crystal, space group, case, theory, remark, result
Cu2TeS, Pca21, (110) surface, r²SCAN, perhaps lowered by a distortion, surface energy per unit area 0.3 J/m^2
SrCd2P2, #164, -, AFQMC on cohesion (against r2SCAN), -, AFQMC correction to E_coh -0.07 eV per atom
MnPt7, #225, -, r²SCAN, -, bulk modulus B 249 GPa
Cu2Al2Se3S, #5, -, r2SCANh, -, calculated band gap 2.4 eV
Fe13Co2, #12, (60-1)-oriented surface, r²SCAN, -, workfunction 4.9 eV
Ba3CrN3, P63/m, -, r²SCAN, -, rigidity modulus 21 GPa; tensile modulus 52 GPa
Nb2Pd3, #139, -, r²SCAN, -, volume per atom 16 Å3/atom
NaCl-type BaTe, -, -, HSE06, -, calculated lowest direct bandgap 2.75 eV; calculated band gap with SOC 2.05 eV